Simulation summary

| formula | space group | system | theory | remark | defect formation energy [eV] |
|---|---|---|---|---|---|
| Y2SSe2 | Cmcm, orthorhombic | neutral vacancy on the Y sublattice (6-fold site), supercell size: 30 atoms, reference: pure elements | PET-OMat-S (machine-learned potential) | doubtful: the cell, or its vacuum, may be too small for this result | 6.5 |